Computed values

crystal; space group; system; method; mean binding energy of magnesium in the compound [eV/atom]; mean deinsertion voltage from the starting composition to the Mg-free host [V]; volume expansion on Mg insertion, relative to the empty host [%]; energy above competing phases after complete Mg removal [meV per atom]; mean Mg extraction potential from full to zero Mg content [V]
Mg4Mn5(AsO4)6; Pc, No. 7; element: Mg; r2SCAN+U; 7.10; 3.55; 12.5; 125; 3.55